Calculated properties

| Crystal | Space group | System | Functional | Computed energy gap [eV] | experimental value |
|---|---|---|---|---|---|
| YTaBr7Cl | P1 | -2.4% biaxial strain in the (100) plane | DFT-HSE06 | 2.43 | - |
| tetragonal InSe | I4/mcm | -3% [001] uniaxial strain | rev-vdW-DF2 | 0.00 | unstrained InSe (phase not stated): band gap 1.2 eV (direct, bulk) |